Computed values

DFT-r2SCAN run on Mg31Zn8RuO40 (#123) finished: V/N = 9.4 Å³/atom
r²SCAN+U run on ZnMn12Al7Si11O44(AsO4) (#1) finished: shear modulus μ = 87 GPa, Young's modulus of elasticity = 223 GPa
DFT-PBEsol run on BaCuGe(10-13) slab (#194) finished: work function = 2.77 eV
DFT-r2SCAN run on Hf6Co16Ga7 (Fm-3m), elements: metals finished: formation energy of the most stable exchange antisite pair = 0.64 eV
DFT-r2SCAN run on Co16Si15As (P1) finished: magnetization M = 0.00 μ_B/atom
DFT-HSE06 run on CsSc3Nb2W2O16 (P2/c) finished: formation enthalpy = -2.85 eV/atom
DFT-r2SCAN run on eta-carbide W3Ni3C finished: magnetization M = 0.00 μ_B/atom
DFT-r2SCAN run on LaMn2Ni3(221) slab (#65) finished: E_surf = 1.53 J/m2
DFT-r2SCAN run on Zn13AlO14 (#143) finished: magnetization M = 0.00 μ_B/atom
r²SCAN+rVV10 run on Sr2Ga2Se5(110) slab (#61) finished: E_surf = 0.64 J/m2
DFT-HSE06 run on Nb2S (#63) finished: calculated bandgap = 0.00 eV
DFT-r2SCAN run on Tl2Ce2O7 (#227) finished: magnetization M = 0.00 μ_B/atom
DFT-r2SCAN run on Ce6Pd16Al7 (#225) finished: V/N = 18.0 Å³/atom
r²SCAN+rVV10 run on RbNa2BiTe3(100) slab (#198) finished: E_surf = 0.27 J/m2
DFT-r2SCAN run on BeSi5As2 (#115) finished: V/N = 19.6 Å³/atom
the study of a defect in HSE06 (with r²SCAN's lattice and size correction) run on NaSrCaInO4 (#13), H(i) finished: HSE06 ΔE_form(H_i, q = +1) at the top of the valence band with the chemical potential taken from H2 gas = -1.75 eV